Calculations on Ni2NbBO6 (space group Pnma) with DFT-HSE06 yield an ion-clamped dielectric constant of 4.31, a refraction index of 2.08, a refractive index anisotropy (Δn) of 0.073, a sub-gap reflectivity R of 0.122 and an electronic polarizability volume of 12.3 Å³ per formula unit.
Calculations on La1 O7 Ta1 Y2 (space group No. 63) with DFT-HSE06 yield an ion-clamped dielectric constant of 4.04, a refraction index of 2.01, a refractive index anisotropy (Δn) of 0.035, a sub-gap reflectivity R of 0.113 and an electronic polarizability volume of 18.2 Å³ per formula unit.
Calculations on Ba1 O3 Sn2 (space group No. 5) with DFT-HSE06 yield an ion-clamped dielectric constant of 4.78, a refraction index of 2.19, a refractive index anisotropy (Δn) of 0.041, a sub-gap reflectivity R of 0.138 and an electronic polarizability volume of 17.0 Å³ per formula unit.
Calculations on F6 Sc1 V1 (space group No. 225) with DFT-HSE06 yield an ion-clamped dielectric constant of 2.14, a refraction index of 1.46, a refractive index anisotropy (Δn) of 0.000, a sub-gap reflectivity R of 0.035 and an electronic polarizability volume of 8.10 Å³ per formula unit.
With DFT-HSE06, we obtain for U(C2O4)2·2H2O (space group C2/c) an ion-clamped dielectric constant of 2.86, a refraction index of 1.69, a refractive index anisotropy (Δn) of 0.209, a sub-gap reflectivity R of 0.066 and an electronic polarizability volume of 18.4 Å³ per formula unit.
With r2SCAN and r2SCAN+rVV10, we obtain for As1 In1 Te1 Zn1 (space group No. 160) an ion-clamped dielectric constant of 10.2, an ionic dielectric constant of 2.74, a refraction index of 3.19, a refractive index anisotropy (Δn) of 0.039, a sub-gap reflectivity R of 0.273 and an electronic polarizability volume of 20.3 Å³ per formula unit.
With r2SCAN and r2SCAN+rVV10, we obtain for Sn2P2Se6 (tin hexaselenohypodiphosphate) (space group No. 14) an ion-clamped dielectric constant of 9.98, an ionic dielectric constant of 31.3, a refraction index of 3.16, a refractive index anisotropy (Δn) of 0.181, a sub-gap reflectivity R of 0.269 and an electronic polarizability volume of 46.2 Å³ per formula unit.
Calculations on Al1 Bi1 F6 (space group No. 148) with DFT-HSE06 yield an ion-clamped dielectric constant of 2.35, a refraction index of 1.53, a refractive index anisotropy (Δn) of 0.007, a sub-gap reflectivity R of 0.044 and an electronic polarizability volume of 8.19 Å³ per formula unit.